{"formula": "GeTe", "sg": "R-3m", "case": "no spin", "xc": "r2SCAN+rVV10", "formation energy [eV per atom]": -0.1, "experimental value": "GeTe (R3m): formation enthalpy -7.8 kcal/mol (298 K)"}
{"formula": "MnFePt2", "sg": "P4/mmm", "xc": "r2SCAN with spin-orbit coupling in second variation", "r2SCAN m_orb at the site with the largest local moment [Bohr magnetons]": 0.022}
{"formula": "hexagonal V₂Mo₅N₈", "sg": "P6₃/mcm", "case": "ISPIN = 1", "xc": "DFT-r2SCAN", "V/N [Å3/atom]": 10}
{"formula": "CrSi", "sg": "P213", "case": "(100) surface, another cut", "xc": "DFT-r2SCAN", "γ_surf [J/m²]": 1.9}